Computed values

We ran r²SCAN+rVV10 on an individual Sb adatom at the Rh(111) B-step with triangular microfacets (remark: this method missed its lab check on barriers; the slab's magnetism may be an artefact) and found that its upper-terrace diffusion barrier (hopping) is 0.251 eV, its activation energy for adatom hopping along the foot of the step is 0.618 eV, its step-descent barrier by hopping, from the upper step edge is 0.685 eV, its EES (hopping), descent saddle relative to terrace saddle is 0.581 eV, its exchange barrier for interlayer transport down the step, measured from the upper-edge site is 0.443 eV and its ΔEES for the exchange mechanism, ETS(descent) − ETS(terrace) is 0.339 eV.
We ran r²SCAN+rVV10 on a single Al adatom at a close-packed step of V(110) (remark: this method missed its lab check on barriers; the program warned about an electronic state) and found that its upper-terrace diffusion barrier (hopping) is 0.205 eV, its step-descent barrier by hopping, from the upper step edge is 1.116 eV and its exchange barrier for interlayer transport down the step, measured from the upper-edge site is 0.236 eV.
We ran GGA-PBEsol on one Mg adatom at the A step of Al(111), the step with a square microfacet (remark: the same calculation in r2SCAN+rVV10 missed its lab check on barriers) and found that its upper-terrace diffusion barrier (hopping) is 0.016 eV, its activation energy for adatom hopping along the foot of the step is 0.195 eV, its step-descent barrier by hopping, from the upper step edge is 0.222 eV, its EES (hopping), descent saddle relative to terrace saddle is 0.184 eV, its exchange barrier for interlayer transport down the step, measured from the upper-edge site is 0.110 eV and its ΔEES for the exchange mechanism, ETS(descent) − ETS(terrace) is 0.073 eV.
We ran GGA-PBEsol on an individual Au adatom at the Pt(111) B-step with triangular microfacets (remark: the same calculation in r2SCAN+rVV10 missed its lab check on barriers) and found that its upper-terrace diffusion barrier (hopping) is 0.163 eV, its activation energy for adatom hopping along the foot of the step is 0.493 eV, its step-descent barrier by hopping, from the upper step edge is 0.328 eV and its EES (hopping), descent saddle relative to terrace saddle is -0.016 eV.
When one Cu adatom at the A step of Ti(0001), the step with a square microfacet is calculated with r²SCAN+rVV10 (remark: this method missed its lab check on barriers; the program warned about an electronic state), the upper-terrace diffusion barrier (hopping) is 0.013 eV, the EES (hopping), descent saddle relative to terrace saddle is 0.739 eV and the ΔEES for the exchange mechanism, ETS(descent) − ETS(terrace) is 0.226 eV.